Calculated properties

| Compound | Symmetry | System | Theory | Remark | Surface formation energy [J m⁻²] |
|---|---|---|---|---|---|
| (010)-oriented InGaAl2N4 surface | C2/m, No. 12 | 4.5 Å thick film | GGA-PBEsol | - | 2.50 |
| (110)-oriented wolframite NiWO4 surface | - | 3.5 Å thick film | MACE-MPA-0 (machine-learned potential) | not the ground state | 0.99 |
| (0001)-oriented Fe3Ir surface | R-3m, No. 166 | 3.4 Å thick film | GGA-PBEsol | - | 2.73 |
| (100)-oriented La6ZnIn5 surface | Cmmm, No. 65 | 8.2 Å thick film | r²SCAN | doubtful: it includes the strain energy of another functional's geometry | 0.86 |
| (11-20)-oriented Mg2PtAl surface | P63/mmc, No. 194 | 10.9 Å thick film | r²SCAN | - | 1.37 |
| Na4LiI5 | Immm | (100) surface, 8.9 Å film | WC | doubtful: it includes the strain energy of another functional's geometry | 0.24 |
| (10-10)-oriented CePtIn surface | P-62m, No. 189 | 13.0 Å thick film | GGA-PBEsol | - | 1.45 |
| (110)-oriented Mg2ZrRh surface | P4mm, No. 99 | 9.2 Å thick film | r2SCAN+rVV10 | doubtful: it includes the strain energy of another functional's geometry | 1.41 |
| (11-20)-oriented LaHfAs2 surface | R-3m, No. 166 | 10.0 Å thick film | GGA-PBEsol | - | 1.31 |
| (100)-oriented TeSe5 surface | C2, No. 5 | 5.3 Å thick film | rev-vdW-DF2 | doubtful: it includes the strain energy of another functional's geometry | 0.35 |
| (110)-oriented TaAu5 surface | P4/mmm, No. 123 | 4.1 Å thick film | r²SCAN | - | 1.35 |
| RuB | Immm | (010) surface, 4.9 Å film | PET-OMAD-S (machine-learned potential) | - | 3.31 |
| Ag3Ga2 | R-3 | (10-11) surface, 12.0 Å film | r²SCAN | doubtful: the cells may differ in a second way, such as a distortion that only some of them made, so their differences needn't come from the stated change | 0.51 |
| (110)-oriented Ni4ZnAl3 surface | P4/mmm, No. 123 | 6.1 Å thick film | SG4 | doubtful: it includes the strain energy of another functional's geometry | 1.86 |
| (100)-oriented Rb2CaCl2I2 surface | I4/mmm, No. 139 | 13.3 Å thick film | HSE | - | 0.18 |
| gamma-TeO2 | P212121 | (100) surface, 10.7 Å film | GGA-PBEsol | - | 0.56 |
| (010)-oriented TiNbMo4 surface | Cmmm, No. 65 | 14.3 Å thick film | SG4 | doubtful: it includes the strain energy of another functional's geometry | 4.14 |
| (10-10)-oriented Mg3Sc3CuGe2 surface | P-62m, No. 189 | 18.1 Å thick film | PET-OMAD-S (machine-learned potential) | - | 1.30 |
| MgCd3STe3 | P3m1 | (11-20) surface, 4.5 Å film | r2SCAN+D4+SOC | doubtful: it includes the strain energy of another functional's geometry | 0.29 |
| (110)-oriented RuRh3 surface | P4/mmm, No. 123 | 7.5 Å thick film | SCAN+rVV10 | doubtful: it includes the strain energy of another functional's geometry | 3.23 |
| (100)-oriented Ag2GaBO4 surface | I-4, No. 82 | 9.7 Å thick film | r2SCAN+rVV10 | - | 1.50 |
| (11-20)-oriented PdNi5 surface | P-6m2, No. 187 | 6.3 Å thick film | MACE-MPA-0 (machine-learned potential) | - | 2.24 |
| (100)-oriented CaY2O2 surface | I4/mmm, No. 139 | 9.7 Å thick film | r²SCAN | - | 0.82 |
| (10-11)-oriented Cu6Zn surface | R-3, No. 148 | 8.5 Å thick film | r²SCAN | - | 1.87 |
| (11-20)-oriented Cr2AlC surface | R-3m, No. 166 | 4.2 Å thick film | GGA-PBEsol | - | 2.92 |
| Ti2TaNbC4 | P4mm | (110) surface, 8.8 Å film | HSE | doubtful: it includes the strain energy of another functional's geometry | 1.66 |
| (110)-oriented Ca4ZrPd5 surface | P4/mmm, No. 123 | 9.7 Å thick film | GGA-PBEsol | - | 0.90 |
| (010)-oriented BaAgSbSe3 surface | P21/m, No. 11 | 6.3 Å thick film | r²SCAN | - | 0.47 |
| (100)-oriented Pt4Cu3 surface | I4/mmm, No. 139 | 4.1 Å thick film | r²SCAN | - | 2.05 |
| (010)-oriented Pb4SnS4Se surface | Cm, No. 8 | 8.4 Å thick film | r²SCAN | - | 0.22 |
| (100)-oriented La4Sn2O surface | I4/mmm, No. 139 | 4.8 Å thick film | r²SCAN | - | 0.79 |
| (11-20)-oriented Pb2SnSeTe2 surface | P3m1, No. 156 | 8.9 Å thick film | r²SCAN | - | 0.24 |